DFT results

## tetragonal Ag₅Zn₄ (I4/mmm)
DFT-r2SCAN results
phonon-limited resistivity at 300 K along the best direction: 6.01 μΩ cm

## C14 Laves phase Li₂Ca, spin-orbit: if heavy
DFT-r2SCAN results
phonon-limited resistivity at 300 K along the best direction: 8.10 μΩ cm
ratio of the highest to the lowest resistivity by direction: 1.42
phonon-limited resistivity at 77 K by Ziman's formula in r2SCAN, with any correction for spin-orbit coupling: 1.17 μΩ cm
rise of the phonon-limited resistivity with temperature at 300 K in r2SCAN, with any correction for spin-orbit coupling: 0.376 % per K
Drude lifetime of the electrons at 300 K in r2SCAN, with any correction for spin-orbit coupling: 22.1 fs
plasma energy in r2SCAN, with any correction for spin-orbit coupling: 4.97 eV

## orthorhombic Zr₃TlO (Cmcm)
DFT-PBEsol results
phonon-limited resistivity at 300 K along the best direction: 29.69 μΩ cm
ratio of the highest to the lowest resistivity by direction: 3.35
phonon-limited resistivity at 77 K by Ziman's formula: 8.85 μΩ cm
rise of the phonon-limited resistivity with temperature at 300 K: 0.368 % per K
Drude lifetime of the electrons at 300 K: 9.5 fs
plasma energy in PBEsol: 3.04 eV

## rhombohedral Zn₂Ti₅N₃ (R3̄m)
DFT-r2SCAN results
phonon-limited resistivity at 300 K along the best direction: 40.09 μΩ cm

## Ti2BC (Cmcm)
DFT-r2SCAN results
phonon-limited resistivity at 300 K along the best direction: 14.77 μΩ cm

## Zr3FeCo8 (P-4m2)
DFT-PBEsol results
phonon-limited resistivity at 300 K along the best direction: 52.48 μΩ cm
mean spin polarisation of a current that phonons alone scatter: 70 %
size of the mean spin polarisation of a current that phonons alone scatter: 70 %
largest spin polarisation along any direction of a current that phonons alone scatter: 71 %

## orthorhombic yttrium tritelluride (YTe₃) (Cmcm)
DFT-PBEsol results
phonon-limited resistivity at 300 K along the best direction: 11.49 μΩ cm
ratio of the highest to the lowest resistivity by direction: 97.88
phonon-limited resistivity at 77 K by Ziman's formula: 3.33 μΩ cm
rise of the phonon-limited resistivity with temperature at 300 K: 0.348 % per K
Drude lifetime of the electrons at 300 K: 8.2 fs
plasma energy in PBEsol: 5.87 eV

## Zr4GeN2 (Cmcm)
DFT-r2SCAN results
phonon-limited resistivity at 300 K along the best direction: 37.64 μΩ cm

## delta-titanium nitride, spin-orbit: if heavy
DFT-r2SCAN results
phonon-limited resistivity at 300 K along the best direction: 16.48 μΩ cm
ratio of the highest to the lowest resistivity by direction: 1.00
phonon-limited resistivity at 77 K by Ziman's formula in r2SCAN, with any correction for spin-orbit coupling: 1.19 μΩ cm
rise of the phonon-limited resistivity with temperature at 300 K in r2SCAN, with any correction for spin-orbit coupling: 0.435 % per K
Drude lifetime of the electrons at 300 K in r2SCAN, with any correction for spin-orbit coupling: 4.8 fs
plasma energy in r2SCAN, with any correction for spin-orbit coupling: 7.86 eV

## Mg3Au2Hg (P4/mmm)
DFT-r2SCAN results
phonon-limited resistivity at 300 K along the best direction: 6.96 μΩ cm

## hexagonal Ti₂Pd₃Pt₃ (P6₃/mmc)
DFT-PBEsol results
phonon-limited resistivity at 300 K along the best direction: 18.98 μΩ cm
ratio of the highest to the lowest resistivity by direction: 1.51
phonon-limited resistivity at 77 K by Ziman's formula: 3.74 μΩ cm
rise of the phonon-limited resistivity with temperature at 300 K: 0.363 % per K
Drude lifetime of the electrons at 300 K: 34.6 fs
plasma energy in PBEsol: 2.40 eV

## YZr2N3 (Immm)
DFT-r2SCAN results
phonon-limited resistivity at 300 K along the best direction: 16.53 μΩ cm

## Pd (Fm-3m)
DFT-PBEsol results
phonon-limited resistivity at 300 K along the best direction: 8.03 μΩ cm
ratio of the highest to the lowest resistivity by direction: 1.00
phonon-limited resistivity at 77 K by Ziman's formula: 1.31 μΩ cm
rise of the phonon-limited resistivity with temperature at 300 K: 0.358 % per K
Drude lifetime of the electrons at 300 K: 10.9 fs
plasma energy in PBEsol: 7.49 eV
measured: plasma energy 6.5 eV (crystalline, Drude range up to 0.16 eV, damping 0.16 eV, optical)

## orthorhombic NdTh₂As₃ (Immm)
DFT-r2SCAN results
phonon-limited resistivity at 300 K along the best direction: 15.99 μΩ cm

## orthorhombic TiNb₄Mo₃ (Pmmm)
DFT-r2SCAN results
phonon-limited resistivity at 300 K along the best direction: 14.19 μΩ cm

## Ti4N5 (I4/m)
DFT-PBEsol results
phonon-limited resistivity at 300 K along the best direction: 37.64 μΩ cm
ratio of the highest to the lowest resistivity by direction: 1.21
phonon-limited resistivity at 77 K by Ziman's formula: 3.55 μΩ cm
rise of the phonon-limited resistivity with temperature at 300 K: 0.452 % per K
Drude lifetime of the electrons at 300 K: 8.3 fs
plasma energy in PBEsol: 3.71 eV